Computed values

Compound & Symmetry & Case & Theory & Remark & Result \\
\hline
O vacancy near the interface of an amorphous Al$_{2}$O$_{3}$ layer on a WSe$_{2}$ monolayer & - & site in the amorphous Al$_{2}$O$_{3}$ film, 4.1 Å off interface 1, CN = 4 (Al) & HSE06+D3(BJ) & one site in one model; one charge is only metastable; the glass itself may hold the carrier; includes a wider rearrangement of the stack; not converged with the cell's size; an unsure charge correction; a lower structure may be missing; this method missed its lab check; includes rebonding & configuration coordinate displacement ΔQ for the +2/0 transition 11.8 amu^½ Å \\
a-In-Zn-O (cation ratio In:Zn = 1:3) & - & Zn atom (with a share of the trapped electrons; neighbours O at 1.93 and 1.97 Å; nearest metal Zn at 2.37 Å; 1.53 Å from the defect) at an O vacancy with one H 3.2 Å away (charge -1; as H on metal; the missing O was bonded to 4 Zn; the metals nearest to the vacant site are Zn at 1.5 Å, Zn at 1.6 Å, Zn at 2.0 Å, Zn at 2.7 Å and Zn at 3.2 Å) & r2SCAN meta-GGA & a learned potential made the glass; it may ionize in a larger cell; metals trap two of the electrons, and in HSE06 such forms are almost never as stable as charge +1 & excess s-electron population in the atomic sphere over that of the same atom in the absence of the defect 0.12 \\
orthorhombic Mo$_{2}$C & Pbcn & Zn interstitial defect (Zn$_{\mathrm{i}}$) & PBEsol on r2SCAN geometries & not checked against measurements & E$_{sol}$(Zn) vs. bulk Zn 4.37 eV \\
CHCC* → CH* + C2* on D0₂₃ ZrAl$_{3}$(110) (Al-terminated) & - & - & r2SCAN+rVV10//rev-vdW-DF2 & not checked against measurements & ΔE$_{rxn}$ (species adsorbed separately) 0.45 eV \\
a-In-Ga-O (cation ratio In:Ga = 1:1) & - & Ga atom (bonded to 5 O; 2.47 Å from the defect) at interstitial H (charge +1; as a hydroxyl; nearest metals Ga at 2.4 Å, Ga at 2.5 Å, In at 2.6 Å, In at 2.6 Å and In at 2.7 Å) & LAK on r2SCAN geometries & such values missed their lab check; a learned potential made the glass & ⁷¹Ga NMR quadrupolar coupling parameter C_Q -22.2 MHz \\
AlSb (F-43m) with a substitutional beryllium concentration of 1.1×10²¹ cm⁻³ (6.25% of the aluminum sublattice) & - & periodically arranged neutral impurities, cell dimensions from r2SCAN+rVV10 for the undoped crystal, no spin-orbit interaction & LAK on r2SCAN geometries & the same calculation in HSE06 missed its lab check & computed hole-induced band gap change in the pristine host (jellium model, equal carrier density) 0.028 eV; hole optical mass in the jellium-doped pure host at equal carrier density 0.449 mₑ; unscreened plasma energy of the undoped host at the same hole concentration with a jellium background 1.81 eV \\
reactant complex of the gas-phase protolysis Al(CH3CH(CH3)O)(CH3)(NH2) + NH3 → Al(CH3CH(CH3)O)(NH2)2 + CH4 & - & 2S+1 = 1 & ωB97X-D3(BJ) & - & Al–C distance (bond broken in the reaction) 1.96 angstrom; aluminum-carbon bond order from Mayer analysis for the bond that the reaction breaks 1.08; H–N distance (bond broken in the reaction) 1.01 angstrom; hydrogen-nitrogen bond order from Mayer analysis for the bond that the reaction breaks 0.96; Al–N separation for the bond created by the reaction 2.05 angstrom; bond order (Mayer) of the Al–N bond formed on going from reactants to products 0.53 \\
Ag substituting for one Ti atom in the first layer of the Ti(0001) surface & - & - & r2SCAN+rVV10 on rescaled rev-vdW-DF2 geometries & the same calculation in rev-vdW-DF2 missed its lab check on pure metals; magnetic, but relaxed without spin & substitutional formation energy E$_{form}$ (Ag supplied by solid silver, Ti removed to solid titanium) -0.57 eV; E$_{seg}$ (vs. equivalent site 4.5 Å deep, negative when this site is preferred) -0.83 eV \\
acid hydrolysis of the Si–Si bond in the silicon cluster model SiH$_{2}$(OH)-SiH$_{3}$ by H$_{3}$O⁺ in aqueous solution & - & with 3 extra explicit water molecules and 1 M etchant, via an associative route other than the lowest route identified & ωB97M-V/SMD//B3LYP-D4 & this method missed its lab check; probably too high, as the hydronium must stay beside the bond & effective activation Gibbs energy at 25 °C (maximum rise above the lowest preceding minimum, reactants included) 156.2 kJ mol⁻¹ \\
surface reaction Si$_{2}$H$_{6}$* + Cl* ⟶ SiH$_{3}$SiH$_{2}$* + HCl* over Si-terminated NbSi$_{2}$(10$\bar{1}$2) with 9.1 nm⁻² of preadsorbed Cl & - & lateral cell area: 1.53 nm² & harmonic transition-state theory on r2SCAN+rVV10//rev-vdW-DF2 & the same calculation in rev-vdW-DF2 missed its lab check on clean surfaces' barriers; the surface itself rearranges; the layer rearranges into a lower form than its reference; the layer rearranges into a higher form than its reference, and a lower one may exist; an adsorbed state may be short-lived; the layer has a lower arrangement that the search missed; the barrier may be too high, as the path starts above the reactants' lowest state; the search may have missed a lower arrangement of the layer; may include a further rebuilding of the surface & log10 of the backward rate constant in site⁻¹ s⁻¹ at 300 °C and unit coverages 4.2 \\
the reaction N2H4* → NH2NH* + H* on Rh(211) precovered with 1.7 hfac per nm² & - & 1.78 nm² cell, hfac: hexafluoroacetylacetonate & harmonic transition-state theory on rev-vdW-DF2 & this method missed its lab check on clean surfaces' barriers; the layer rearranges into a higher form than its reference, and a lower one may exist; the layer has a lower arrangement that the search missed; the barrier may be too high, as the path starts above the reactants' lowest state; the search may have missed a lower arrangement of the layer & log10(k$_{f}$/s⁻¹) at 200 °C 1.8; log10(k$_{f}$/s⁻¹) at 300 °C 3.9; log10(k$_{f}$/s⁻¹) at 400 °C 5.4; log10 of the backward rate constant in site⁻¹ s⁻¹ at 300 °C and unit coverages 3.5 \\
clean monoclinic HfO$_{2}$($\bar{1}$11) surface & - & Cl atom (bonded to Ta; Cl-Ta 2.32 Å) of intact adsorbed TaCl5, adsorption density 0.76 nm⁻² & r2SCAN on r2SCAN+rVV10 geometries & - & Cl Bader charge (ground state) -0.53 e; q$_{Bader}$(Cl) with the core hole (hole charge included) 0.10 e; gain in QTAIM electron population of the adsorbate due to the core hole (exaggerates the charge transfer) 0.25 \\